Computed values

VMoTaO6 (P-421m), (001) surface, 17.1 Å film by HSE12 (remark: doubtful) → conduction band minimum below the vacuum level 4.07 eV
Co2ZrSi2 (I4/mmm, No. 139), Sc_{Co}, 1 of 10 replaced by TM → density of states within about 0.4 eV of the Fermi energy 0.549 states/eV per atom
Li6FeCl8 Suzuki phase by PBEsol+U+SOC (remark: doubtful: the run may have ended in a false, metastable or unconverged electronic or spin state) → largest magnitude of the atomic orbital moment μL 0.560 μ_B
Fe5Zn (Cmmm, No. 65), (010) surface plane, t_film = 17.8 Å by MS-PBEl → vacuum work function 4.55 eV
Y3Ir2NiAl3 (P31m, No. 157) by LAK → density of states within about 0.4 eV of the Fermi energy 0.558 states/eV per atom
W3MoS3Te5 (P1, No. 1), V_{S} (q = 0) (site 1 of 3), pure-element reservoirs, 24-atom supercell by r2SCAN+rVV10 → defect formation enthalpy ΔHf 3.80 eV
CaCuBi (F-43m, No. 216), (110) surface plane, t_film = 7.0 Å by SOGGA → computed energy band gap 0.35 eV
delafossite ScCuO2 (R-3m, No. 166), Rh_{Sc}, 1 of 7 replaced by PET-OMAD-S (machine-learned potential) → substitution energy E_sub 7.38 eV
Tl5F3Br2 (C2/m, No. 12) by PET-MAD-S 1.6 (machine-learned potential) (remark: without LO-TO splitting) → maximum zone-center phonon frequency (no LO-TO splitting) 242 1/cm
SrB2MnO6 (R-3), neutral Mn interstitial, 40-atom cell by GW (G₀W₀@r2SCAN) → computed highest occupied to lowest unoccupied eigenvalue gap 2.002 eV
B7P4AsSb2 (Cm, No. 8), V_{P} (q = 0) (site 2 of 4), 28-atom host supercell by r²SCAN (remark: doubtful: the cell, or its vacuum, may be too small for this result) → avg. 1NN radial relaxation around the defect (+ outward, − inward) 0.509 angstrom, maximum change in position of a host atom 0.800 angstrom
Cs7Fe4F15 (P21/c, No. 14), Al_{Fe} (site 1 of 2), 1 of 8 replaced by HSE06 (remark: doubtful) → computed width of the largest electronic gap close to EF 1.949 eV
MgCoCrS4 (Imma, No. 74), Nb_{Cr}, 1 of 4 replaced by HSE06 (remark: doubtful: it includes the strain energy of another functional's geometry) → substitution energy E_sub 0.80 eV
Y2CI2 (R-3m, No. 166), two-dimensional crystal, thickness of 2 layers by HSE06+D3 → electron effective mass 0.34 m₀
Ag2HgSiOTe3 (Cm) by SevenNet-0 (machine-learned potential) → mean atomic volume 27.8 Å³/atom
CoO2, Ni_{Co} in a sheet, 1 of 12 replaced by HSE06 (remark: doubtful: it includes the strain energy of another functional's geometry) → substitution energy E_sub 0.53 eV
CuZnTe2 (P3m1, No. 156), (11-20) surface plane, t_film = 6.2 Å by r2SCAN+rVV10 → density of states within about 0.2 eV of the Fermi energy 0.737 states/eV per atom
LaRuNAs (P4/nmm), (100) surface, 6.1 Å film by r²SCAN → density of states within about 0.2 eV of the Fermi energy 0.479 states/eV per atom
anti-CdI2-type Ti2O, Au_{Ti}, dopant: Au, 12.5% by HSE06 → density of states within about 0.4 eV of the Fermi energy 0.360 states/eV per atom
MgGa2GeN4 (Amm2) by GGA-PBEsol → mean atomic volume 11.7 Å³/atom
Pb3SnSSe3 (Cm, No. 8), (010) surface plane, t_film = 10.6 Å by GGA-PBEsol → conduction band minimum below the vacuum level 3.96 eV
Sr2SiO4 (Fddd, No. 70), (001) surface plane, t_film = 9.7 Å by GGA-PBEsol → conduction band minimum below the vacuum level 2.31 eV
Mg2ScNbO6 (R3, No. 146), Sn_{Nb}, 1 of 4 replaced by r²SCAN → substitution energy E_sub 6.45 eV
Ga3Al5As8 (Pmm2, No. 25), V_{Ga} (q = 0) (site 2 of 2), pure-element reservoirs, 64-atom supercell by PET-OMAD-S (machine-learned potential) → defect formation enthalpy ΔHf 3.17 eV
Pt2PdSn6 (P-3m1), (10-10) surface, 11.8 Å film by PET-OMat-S (machine-learned potential) → specific surface energy 0.60 J m⁻²
LaPdZn2Si (Imm2, No. 44) by PET-OMat-S (machine-learned potential) → mean atomic volume 19.2 Å³/atom
Ce2In (P63/mmc, No. 194) by GGA-PBEsol → density of states within about 0.2 eV of the Fermi energy 3.362 states/eV per atom, spin polarization around the Fermi energy 61.13 %, largest atomic spin magnetic moment 1.048 μ_B
Sc4Ru7Ge6 (Im-3m, No. 229), Mn_{Ru} (6-fold site), 1 of 14 replaced by r²SCAN → substitution energy E_sub 0.44 eV
Sr2PdCuAs2 (P-6m2), neutral Pd-on-Cu antisite, 24-atom cell by HSE06 (remark: doubtful) → density of states within about 0.4 eV of the Fermi energy 0.294 states/eV per atom
D0c Pt3Al, Mg_{Al}, 1 of 8 replaced by r2SCAN+rVV10 → density of states within about 0.4 eV of the Fermi energy 0.526 states/eV per atom
SrNbNO2 (I4cm, No. 108) by r²SCAN → compression modulus 122 GPa
Mn3Ni (I4/mmm, No. 139) by PET-OMat-S (machine-learned potential) (remark: without LO-TO splitting) → maximum zone-center phonon frequency (no LO-TO splitting) 246 1/cm